{"formula": "KAl2PSe2", "sg": "P-4m2", "case": "As on Se's site", "xc": "r²SCAN", "width of the acceptor-related luminescence band at room temperature [eV]": 0.37, "defect Huang-Rhys factor S": 13.4}
{"formula": "graphane (CH)", "sg": "#164", "case": "boron incorporated on the carbon sublattice", "xc": "the study of a defect (r2SCAN+rVV10, along one configuration coordinate)", "width of the acceptor-related luminescence band at room temperature [eV]": 0.57, "defect Huang-Rhys factor S": 3.3}
{"formula": "β-CuI", "sg": "#164", "case": "tellurium incorporated on the iodine sublattice", "xc": "the study of a defect (r2SCAN+rVV10, along one configuration coordinate)", "width of the acceptor-related luminescence band at room temperature [eV]": 0.20}
{"formula": "CdAgLiSiO4", "sg": "#82", "case": "palladium incorporated on the silver sublattice", "xc": "the study of a defect (r2SCAN+rVV10, along one configuration coordinate)", "width of the acceptor-related luminescence band at room temperature [eV]": 0.64, "defect Huang-Rhys factor S": 18.4}